Calculated properties

Task: estimate the binary-encounter-Bethe (BEB) theory on G0W0 levels//ωB97X-D3(BJ) result for gaseous Al(hfac) (name: (hexafluoroacetylacetonato)aluminium) (remark: not checked against measurements).
Answer: total electron-impact ionization cross section at 70 eV 19.8 Å², total electron-impact ionization cross section at 100 eV 20.5 Å², total electron-impact ionization cross section at 200 eV 17.9 Å², total electron-impact ionization cross section at 500 eV 11.5 Å² and total electron-impact ionization cross section at 1000 eV 7.22 Å²

Q: What does binary-encounter-Bethe (BEB) theory on G0W0 levels//ωB97X-D3(BJ) give for gaseous TeMeBr (name: bromo(methyl)tellurium) (remark: not checked against measurements)?
A: The total electron-impact ionization cross section at 70 eV is 13.2 Å², the total electron-impact ionization cross section at 100 eV is 12.2 Å², the total electron-impact ionization cross section at 200 eV is 8.94 Å², the total electron-impact ionization cross section at 500 eV is 4.95 Å² and the total electron-impact ionization cross section at 1000 eV is 2.93 Å².